DFT results

PBEsol predicts that HgSbAs in R3m, no. 160 has a θD^el of 141.0 K.
PBEsol gives YLuS2Te in C2, no. 5 (remark: doubtful: it relaxed to a cell whose proportions differ from the given one's by over 8%) a θD^el of 236.9 K.